Simulation summary

At the GGA-PBEsol level, Cu_6/GaAs(110) (clean surface) (lowest-lying isomer found, unreacted with the support) (remark: the same calculation in r2SCAN+rVV10 missed its lab check; an atom lies within the surface; includes a change of depth between the clusters; a larger cell may hold a lower, longer shape; rests on an intact structure that is metastable against reacting with the surface) shows a splitting energy into 4-atom + 2-atom adsorbed clusters of 0.43 eV and a splitting energy into 3-atom + 3-atom adsorbed clusters of 1.12 eV.